Calculated properties

Task: estimate the r2SCAN+rVV10 result for Os_1 on Cu(111) (remark: this method missed its lab check on metal adatoms).
Answer: adsorption energy from the free atom (negative if bound) -3.885 eV

Q: What does r2SCAN+rVV10//rev-vdW-DF2 give for bromine loss from adsorbed SiBrI$_3$ (SiBrI$_3$* → SiI$_3$* + Br*) on the Mo/Si-terminated (110) slab of tetragonal MoSi$_2$ (remark: not checked against measurements)?
A: The reaction energy (each species adsorbed separately) is -0.69 eV.

Task: estimate the r2SCAN+rVV10 result for the band of the Hf-O stretch of OH bonded to Hf (mixed with the bend of OH bonded to Hf; the 2nd highest in wavenumber of 3 such; one mode per cell) at the reacting site before the step Hf-O-H* + AlMe3 → Hf-O-AlMe2* + CH4 (earlier: HfCl4 binds at O-H and loses Cl as HCl, then H2O replaces the grafted group's Cl with OH, releasing HCl (three times)) on (101) surface of α-cristobalite SiO$_2$ with 4.9 Q³ silanols/nm² (1.6 nm² supercell).
Answer: mean length of the stretching bonds 1.987 Å and Cartesian force constant between the bond's two atoms (along the bond) 17.2 eV/Å²

Q: What does LAK on r2SCAN geometries give for the 60 Ga atoms in amorphous In-Ga mixed oxide with a molar In-to-Ga ratio of 1:5 (quenched structure 4, no defects) (remark: such values missed their lab check; a learned potential made the glass)?
A: The mean size of the quadrupole coupling C_Q of ⁷¹Ga (over all) is 18.7 MHz, the mean size of the quadrupole coupling C_Q of ⁷¹Ga (over the 36 bonded to 4 O) is 19.1 MHz and the mean size of the quadrupole coupling C_Q of ⁷¹Ga (over the 23 bonded to 5 O) is 18.5 MHz.

Task: estimate the r2SCAN on HSE06 geometries result for the Ge-Ga pair (GeAl–GaAl) in α-aluminum(III) oxide in R$\bar{3}$c (charge 0, spin 1/2, about C3 symmetry, nucleus: Al with 6 O at 1.84 to 1.98 Å, 2.85 Å from the atom with the most spin, mean of 3 alike) (remark: this charge is never the stable one).
Answer: quadrupole coupling eQVzz/h of ²⁷Al 2.06 MHz and net spin on the atom (in its Voronoi cell) -0.001 electrons

Task: estimate the DD-PBE0 on HSE06 geometries result for Ir on the Zr site (IrZr) in m-zirconium(IV) oxide (charge 0, spin 1/2, about C1 symmetry, nucleus: Ir with 6 O at 1.94 to 2.12 Å, part of the defect and with the most spin).
Answer: net spin on the atom (in its Voronoi cell) 0.739 electrons

Task: estimate the ωB97X-V result for the product complex of Co(CH$_2$CHCH$_2$)(CO)$_3$ + HN(CH$_3$)$_2$ → Co(N(CH$_3$)$_2$)(CO)$_3$ + CH$_3$CHCH$_2$ (gas-phase protolysis) (multiplicity = 1).
Answer: total Hirshfeld charge on the first reactant's atoms 0.17 e

Task: estimate the ωB97M-V/C-PCM//B3LYP-D4 result for the aqueous cleavage of the Si-O bond of SiH2(SiH3)-OH (a cluster model of silicon) by water (3 further explicit waters, in pure water, associative path) (remark: this method missed its lab check; in ωB97M-V/SMD it lies below a neighboring minimum, so is no barrier from that side).
Answer: Gibbs energy of the first transition state relative to the separated reactants (Si-O forms and 2 H transfers, 25 °C) 99.0 kJ/mol and Gibbs energy of the second transition state relative to the separated reactants (Si-O breaks and 2 H transfers, 25 °C) 97.9 kJ/mol

Q: What does a mean-field microkinetic model on RPBE//rev-vdW-DF2 (worse than guessing on published processes) give for thermal atomic layer deposition of TiSi on Si-terminated TiSi(210) (cell setting b < c < a) using TiI4 followed by SiHCl3 and then H2 (doses: 10 Pa for 2 s then 100 Pa for 10 s then 100 Pa for 10 s, with 5 s purges) (remark: this model missed its lab check; some by-products' volatility is assumed; etching; that may be false, as this functional puts deposition too far uphill)?
A: The net Si growth per cycle (400 °C) is -2.2 atoms/nm² and the net Ti growth per cycle (400 °C) is -2.2 atoms/nm².

Q: What does r2SCAN give for Mg on the Hf site (MgHf) in ordered Hf$_{0.5}$Zr$_{0.5}$O$_2$ in Pc (orthorhombic (polar), alternately stacked (001) planes of Hf and Zr, defect charge -1, C1 point symmetry)?
A: The mean distance from Mg to 5 O neighbours (for the defect's Mg) is 2.121 Å and the net spin moment is 1 μB.

Task: estimate the RPBE//rev-vdW-DF2 result for the dissociation of adsorbed SiH$_2$I$_2$ into adsorbed SiHI$_2$ and adsorbed H on the Si-terminated (011) surface of PtSi (b < a < c setting) precovered with 15.8 Si per nm² (1.58 nm² surface supercell) (remark: not checked against measurements; the surface itself rearranges; the layer rearranges into a lower form than its reference; an adsorbed state may be short-lived; the search may have missed a lower arrangement of the layer).
Answer: reaction energy (each species adsorbed separately) -1.10 eV

Q: What does HSE06 give for Ca on Y's site next to a vacancy of O in cubic Y2O3 in Ia-3 (in its lowest form at each charge) (remark: not checked against measurements)?
A: The relaxation volume (charge 0) is 2.6 Å³.

Q: What does r2SCAN+rVV10 give for the reaction Ga-O + HBr → Ga-Br + H-O of one molecule with one Ga-O bond in non-crystalline Ga$_2$O$_3$ (for one representative 1.84 Å Ga–O bond, attacked Ga coordinated by 4 O, leaving O by 3 Ga, at 114° and 114° to the breaking bond) (remark: a learned potential made the glass; other bonds change too; the molecule falls apart with no barrier; the attacked bond doesn't fully break; includes a lasting rearrangement of the glass)?
A: The zero-point correction to the reaction energy (from the free gas and the empty glass) is 0.17 eV.

Q: What does RPBE//r2SCAN+rVV10 give for the reaction PH3(g) → PH2* + H* (dissociative adsorption; PH2 goes to the In rest atom and H to the In adatom) at an adatom and the nearest rest atom (bare In and bare In) on clean InN(0001)-2×2 with In adatoms (1.30 nm² cell) (remark: not checked against measurements; its electronic state is in doubt; the surface has already gained unpaired spins)?
A: The adsorption energy before reaction (negative if bound) is -0.28 eV.

Task: estimate the r2SCAN with half a core hole result for an O atom (neighbours Zn at 1.95 Å (which has 4 O), Ga at 2.02 Å (4 O), Zn at 2.05 Å (4 O), Zn at 2.12 Å (4 O); 3.97 Å from the defect) at an O vacancy (charge +2; the missing O was bonded to 3 Ga; nearest metals Ga at 2.5 Å, Ga at 3.3 Å, Zn at 3.3 Å, Zn at 3.4 Å and Ga at 3.5 Å) in amorphous Ga-Zn mixed oxide with a molar Ga-to-Zn ratio of 2:1 (broadened by 1 eV, energy scale aligned to the experimental peak of ZnO) (remark: not checked against measurements; a learned potential made the glass; includes a lasting rearrangement of the glass).
Answer: peak cross-section of the O K-edge absorption (1st of 2 peaks) 1.69 Mb and peak cross-section of the O K-edge absorption (2nd of 2 peaks) 0.69 Mb

Q: What does PBEsol on rescaled r2SCAN geometries give for an unsupported 1.27-nm-thick nanosheet with (10$\bar{1}$0) faces, made of titanium in P6$_3$/mmc (atomic layers: 10, termination: Ti (both surfaces), as-cut outer layer spacing: 0.85 Å) (remark: functionals differ widely on its moments)?
A: The largest atomic magnetic moment is 0.27 μB, the lowest atomic magnetic moment (negative if opposed to the largest) is -0.02 μB and the net sum of the atomic magnetic moments (per 10-atom cell) is 0.92 μB.

Task: estimate the ωB97M-V//ωB97X-D3(BJ) result for the reactant complex of the gas-phase ligand exchange Cu(hfac)(cod) + BH3 → CuH(cod) + BH2OC(CF3)(CHC(CF3)(O)) (singlet; cod: 1,5-cyclooctadiene, hfac: hexafluoroacetylacetonate) (remark: not checked against measurements).
Answer: enthalpy at 298 K relative to the separated reactants -60.7 kJ/mol

Task: estimate the r2SCAN result for an O atom (bonded to 1 In and 2 Ga; 2.39 Å from the defect) at an O vacancy with one H 3.0 Å away (charge -1; as H on metal; the missing O was bonded to 1 In, 1 Ga and 1 Zn; the metals nearest to the vacant site are Zn at 1.6 Å, In at 2.0 Å, Ga at 2.5 Å, Zn at 3.1 Å and Zn at 3.5 Å) in InGaZnO$_4$ quenched into the amorphous state at 270 K ps⁻¹ (remark: not checked against measurements; a learned potential made the glass; it may ionize in a larger cell; metals trap two of the electrons, and in HSE06 such forms are almost never as stable as charge +1; includes a lasting rearrangement of the glass; without the cell's charged background, about 0.2 eV higher per unit of positive charge; with the core hole its sign may differ).
Answer: initial-state O 1s binding-energy shift (relative to its element's mean in the defect-free film) 0.16 eV and initial-state O 1s binding-energy shift (relative to the same atom without the defect) 0.20 eV

Q: What does HSE06 give for the vacancy-Li pair (VN–LiAl) in 2H-aluminium nitride (charge 0, spin 1/2, about Cs symmetry, nucleus: Al with 4 N at 1.88 to 1.91 Å, 3.0 Å from the atom with the most spin, mean of 2 alike)?
A: The quadrupole coupling eQVzz/h of ²⁷Al is -2.51 MHz, the field-gradient asymmetry η is 0.78, the net spin on the atom (in its Voronoi cell) is 0.003 electrons, the net s spin on the atom (in its PAW sphere) is 0.001 electrons and the net p spin on the atom (in its PAW sphere) is 0.001 electrons.

Task: estimate the LAK ΔSCF on r2SCAN geometries result for an O atom (bonded to 2 Zr at 1.99 to 2.18 Å and 1 La at 2.19 Å; bonded to the added La; 2.6 Å into the monoclinic ZrO2(010) from the electrode's outer plane) at La on Ti's site (0.6 Å outside the electrode's outer plane) in a stack of MIM structure with a monoclinic ZrO$_2$(010) dielectric, TiN(001) electrodes and 5.5 × 10¹⁴ cm⁻² of excess O (remark: atoms' shifts narrowly missed their lab check; one small model of the interface; the shift's zero is unsure by a few tenths of an eV).
Answer: core-level O 1s binding-energy shift (relative to the mean line 3 to 5.5 Å from the metal in the monoclinic ZrO2(010) without the defect) -0.68 eV

Q: What does rev-vdW-DF2 give for *SiH$_4$ + *F → *SiH$_3$ + *HF on C54-TiSi$_2$(111), Si-terminated, with 15.4 F/nm² preadsorbed (1.36 nm² surface supercell) (remark: this method missed its lab check on clean surfaces' barriers; the surface itself rearranges; the layer rearranges into a lower form than its reference; the layer has a lower arrangement that the search missed; may include a further rebuilding of the surface; the products may have a lower form, or attract; a lower path may have been missed)?
A: The reverse activation barrier from the separately adsorbed products is 0.00 eV.

Task: estimate the r2SCAN+rVV10 result for a single nickel adatom on molybdenum (110) subjected to 1.5% in-plane biaxial compression.
Answer: distance to the nearest Mo atom (at its lowest site) 2.38 Å, height above the clean surface's outermost atom (at its lowest site) 1.77 Å, Bader charge (at its lowest site) -0.39 e and magnitude of its Hirshfeld spin moment (at its lowest site) 0.00 μB

Q: What does G0W0@ωB97X-D3(BJ)//ωB97X-D3(BJ) give for gaseous B(NMe2) (name: (dimethylamido)boron)?
A: The binding energy of occupied level 1 (counted from the highest, with levels of like energy grouped) is 8.7 eV, the binding energy of occupied level 2 (counted from the highest, with levels of like energy grouped) is 10.5 eV, the binding energy of occupied level 3 (counted from the highest, with levels of like energy grouped) is 14.4 eV, the binding energy of occupied level 4 (counted from the highest, with levels of like energy grouped) is 15.0 eV, the binding energy of occupied level 5 (counted from the highest, with levels of like energy grouped) is 16.4 eV and the binding energy of occupied level 6 (counted from the highest, with levels of like energy grouped) is 16.6 eV.

Q: What does RPBE//rev-vdW-DF2 give for the reaction Zr(CH2)* → Zr* + CH2* on Al-terminated D023-ZrAl3(110) (remark: this method puts whole depositions too far uphill)?
A: The reaction energy (each species adsorbed separately) is -0.09 eV.

Task: estimate the LAK ΔSCF on r2SCAN geometries result for a Ga atom (neighbours O at 1.80, 1.85, 1.87 and 1.93 Å; nearest metal In at 3.11 Å; 2.45 Å from the defect) at interstitial H (charge +1; as a hydroxyl; nearest metals Ga at 2.4 Å, Zn at 2.7 Å, In at 2.7 Å, Ga at 2.8 Å and In at 3.2 Å) in amorphous In-Ga-Zn oxide (In:Ga:Zn = 3:2:1) (remark: not checked against measurements; a learned potential made the glass; without the cell's charged background, about 0.2 eV higher per unit of positive charge).
Answer: core-level Ga 2p binding-energy shift (relative to its element's mean in the defect-free film) 0.43 eV

Task: estimate the harmonic transition-state theory on RPBE//rev-vdW-DF2 result for the reaction Rh(EtCp)(chd)* + O* → Rh(cyclo[CH2CHCHCHCHCH])(EtCp)* + OH* on Rh(100) (chd: 1,3-cyclohexadiene).
Answer: log10 of the forward rate constant in s⁻¹ (200 °C, per site at unit coverages) 1.5, log10 of the forward rate constant in s⁻¹ (300 °C, per site at unit coverages) 3.6 and log10 of the forward rate constant in s⁻¹ (400 °C, per site at unit coverages) 5.0

Task: estimate the r2SCAN ΔSCF on r2SCAN+rVV10 geometries result for a V atom (in Cl2OV; bonded to O and 2 Cl, and to N of the surface) of the adsorbed product of the step N-H* + VOCl3 → N-VOCl2* + HCl on NH$_2$/NH-terminated β-Si$_3$N$_4$(0001) with 6.0 NH$_2$ nm⁻² and 6.0 NH nm⁻² (coverage 0.67 × 10¹⁴ cm⁻²) (remark: not checked against measurements; the product may have lower forms; less sure, as electrons probably drifted into a level that the hole pulls down; less sure for a transition metal in a compound).
Answer: core-level V 2p3/2 binding-energy shift (relative to V bonded to O and 3 Cl in gaseous VOCl3) -4.17 eV and final-state (screening) part of the V 2p3/2 shift (relative to V bonded to O and 3 Cl in gaseous VOCl3) -1.98 eV

Q: What does r2SCAN give for F on O's site in wurtzite BeO in P63mc (net spin 0 μB at charge -1 and 1 μB at charge -2) (remark: one charge is never the lowest (negative U); one charge would lose its carrier to a band)?
A: The mass-weighted displacement ΔQ between the charge states (-1/-2) is 1.89 amu^½ Å and the largest displacement of an atom between the charge states (-1/-2) is 0.38 Å.

Task: estimate the LAK on r2SCAN geometries result for GaP (F-43m) with Ge on 6.25% of the Ga sites (1.5×10²¹ cm⁻³) (periodic array of neutral dopants, at the undoped r2SCAN lattice, no spin-orbit coupling) (remark: not checked against measurements; its carriers are neither clearly free nor bound).
Answer: energy of the conduction valley at L relative to the band edge (undoped host) 0.234 eV and energy of the conduction valley at Γ relative to the band edge (undoped host) 0.657 eV

Task: estimate the r2SCAN on HSE06 geometries result for the Mg-Al pair (MgTi–AlTi) in rutile titanium(IV) oxide (charge 0, spin 1/2, about C1 symmetry, nucleus: Mg with 6 O at 1.99 to 2.29 Å, part of the defect, 2.98 Å from the atom with the most spin) (remark: a lower, rearranged state exists).
Answer: quadrupole coupling eQVzz/h of ²⁵Mg 8.27 MHz and net spin on the atom (in its Voronoi cell) 0.006 electrons

Task: estimate the HSE06 ΔSCF result for an In atom (bonded to 4 O at 2.08 to 2.16 Å and 1 N at 2.19 Å; bonded to the added N; 6.4 Å into the amorphous In3GaZn2O8 from the interface) at an O vacancy with added N (charge +1; 7.0 Å into the amorphous In3GaZn2O8 from the interface) in a stack of amorphous Al2O3 on amorphous In3GaZn2O8 (remark: atoms' shifts narrowly missed their lab check; one small model of the interface; includes a wider rearrangement of the stack).
Answer: core-level In 3d binding-energy shift (relative to the mean line inside the amorphous In3GaZn2O8 without the defect) 0.06 eV

Q: What does optB88-vdW//rev-vdW-DF2 give for SiFI* → SiI* + F* on Si/Ti-terminated Ti$_5$Si$_3$(0001) (remark: the same calculation in rev-vdW-DF2 missed its lab check; the program warned about an electronic state; the barrier may be too low, as DFT didn't follow the whole path)?
A: The activation barrier from the adsorbed reactant is 0.29 eV.